Computed values

a-In-Zn-O (cation ratio In:Zn = 2:1), O atom (bonded to 2 In and 1 Zn at 1.88 to 2.09 Å), sample 8, generated by quenching, no defect introduced by HSE06 on r2SCAN geometries (remark: such values missed their lab check; a learned potential made the glass) -> ¹⁷O quadrupole coupling constant (C_Q) 4.37 MHz
N diffusion toward the bulk at the Al-terminated NiAl(100) surface, 1.5 N/nm², most stable surface site → most stable subsurface site within the top 2.15 Å by RPBE + harmonic transition-state theory on rescaled rev-vdW-DF2 geometries and vibrations (remark: not checked against measurements) -> rate constant at 200 °C expressed as log₁₀(k/s⁻¹) -12.0, rate constant at 300 °C expressed as log₁₀(k/s⁻¹) -7.7, rate constant at 400 °C expressed as log₁₀(k/s⁻¹) -4.6
bare Ge(100), with buckled dimers (p(2×2)), N atom (in C8H24N4Ta; bonded to 2 C and Ta; N-C 1.45 to 1.46 Å, N-Ta 1.97 Å) of reacted Ta(NMe2)5 (split into C8H24N4Ta (on Ge) and C2H6N (on Ge)), coverage 0.78 per nm² by r2SCAN ΔSCF on r2SCAN+rVV10 geometries (remark: its lab check passed, but had no case like this; other products may be lower) -> N 1s binding energy (referenced to the vacuum level of the adsorbate-free surface, calibrated to one measured line) 403.63 eV
the aqueous cleavage of the Si-Si bond of Si(OH)F-Si on an edge of a ten-atom cage cut from silicon and capped with H, as on a (100) face (a cluster model of silicon) by HF with H3O⁺, 3 further explicit waters, etchant at 1 mol/L, its parts already together, an alternative to the lowest path found, associative path by LC-ωPBE-D3(BJ)/SMD//B3LYP-D4 (remark: this method missed its lab check) -> overall free-energy barrier ΔG‡ (25 °C, largest climb from the reactants or any earlier minimum) 112.3 kJ mol⁻¹
the gas-phase silylation RuCl4 + SiHCl3 → Ru(SiCl3)Cl3 + HCl by transition-state theory with Eckart tunneling on ωB97M-V//ωB97X-D3(BJ) (remark: not checked against measurements; a ground state's spin is unsure) -> log₁₀ reaction probability per collision (100 °C, high-pressure limit) -20.3, log₁₀ reaction probability per collision (200 °C, high-pressure limit) -17.1, log₁₀ reaction probability per collision (300 °C, high-pressure limit) -14.9, log₁₀ reaction probability per collision (400 °C, high-pressure limit) -13.4
pristine CaO(100) surface, reaction CaCl2(py)* + pyridine(g) → CaCl2(py)2* (py = pyridine) at a top Ca atom (originally bonded to 5 O), 1.37 nm² slab cell by RPBE//r2SCAN+rVV10 (remark: not checked against measurements; a state may be metastable; crowded by its periodic images) -> ligand-uptake reaction energy 0.58 eV
bare Rh(111), N atom (in C2H5N; bonded to 2 C, and to 2 Rh of the surface) of the adsorbed product of the step NMe2* → MeN=CH2* + H* (earlier: NMe2 is adsorbed alone), coverage 1.01 per nm² by r2SCAN ΔSCF on r2SCAN+rVV10 geometries (remark: its lab check passed, but had no case like this; the product may have lower forms) -> N 1s binding energy (referenced to the Fermi level, calibrated to one measured line) 398.22 eV
subsurface interstitial O under the Si-terminated C49-TiSi2(021) surface, axes a < c < b, the most weakly bound atom of an adsorbed layer of 9.8 O atoms/nm² (8 per cell), with the others left on the surface, most stable site up to 2.37 Å deep by rev-vdW-DF2 (remark: the real surface would probably be partly covered by its own adatoms; the layer reconstructs the surface, and other reconstructions may be lower; a whole plane shifted sideways, so it may depend on the slab's size; metastable, as a structure with another adatom moved lies over 1 eV lower) -> h_O above the clean-surface top atomic plane -0.69 Å, r(O–nearest Si) 1.71 Å, r(O–nearest Ti) 2.10 Å, d(O–O) to the nearest other atom of the adlayer 2.52 Å, Bader effective charge of O -1.62 e
bond-switching model of amorphous SiO2 at normal density, one HF molecule, lowest-energy site in one cell, centered 2.63 Å from the nearest atom of the pristine glass, shortest contact H–O 1.70 Å by PBE0-D3(BJ) on r2SCAN+rVV10 geometries (remark: not checked against measurements; the glass is a bond-switching model) -> insertion energy (from the gas phase, negative when bound) -0.49 eV
initial intermediate in aqueous-phase Si–O bond breaking by HF2⁻ in the SiF3–OSi(OH)3 cluster model of SiO2, 2 further explicit waters, etchant at 1 mol/L, associative path; at this point: adduct by ωB97M-V/SMD//B3LYP-D4 -> WBI of the Si–O bond to the leaving group 0.67, IAO-derived charge of the silicon center 2.06 e, IAO atomic charge on the departing O atom -1.03 e
O vacancy capturing one H in amorphous In-La-O (In:La = 5:1), averaged over sites, EF = CBM, ½O2 and ½H2 references by HSE06 (relaxed in HSE06) (remark: a learned potential made the glass; not checked against measurements) -> formation energy in charge state +1 2.99 eV
reaction Ru(Me-amd)2(CO)2* → Ru(Me-amd)(CO)2* + Me-amd* on Ru(0001) precovered with 5.0 CH3 per nm², 1.59 nm² cell, Me-amd: N,N'-dimethylacetamidinate by harmonic transition-state theory on rev-vdW-DF2 (remark: this method missed its lab check on clean surfaces' barriers; DFT didn't follow the whole path; may be too fast, as any rise to the separated fragments isn't counted) -> base-10 logarithm of the forward reaction rate constant in s⁻¹ at 200 °C 6.8, base-10 logarithm of the forward reaction rate constant in s⁻¹ at 300 °C 7.9, base-10 logarithm of the forward reaction rate constant in s⁻¹ at 400 °C 8.7